[DFT-PBEsol] TmCo2B2C (space group I4/mmm), (100) surface, 3.5 Å film: density of states within about 0.2 eV of the Fermi level = 1.991 states/eV per atom, spin polarisation near the Fermi level = -75.40 %, largest spin moment on one atom = 1.371 μB
[v2-sregTM] yttrium platinum phosphide (YPtP) (space group P-6m2), (11-20) surface plane, slab thickness = 10.2 Å: density of states within about 0.2 eV of the Fermi level = 0.330 states/eV per atom
[rev-vdW-DF2] Mg4NbRh5 intermetallic (space group P4/mmm): density of states within about 0.2 eV of the Fermi level = 0.520 states/eV per atom
[HISS] NiCu4 (space group I4/mmm), (101) surface, 7.4 Å film: density of states within about 0.2 eV of the Fermi level = 0.319 states/eV per atom